SrLu2F8 [C2/m, monoclinic] / HSE06 / average distance from Lu to its 8 nearest neighbors 2.243 Å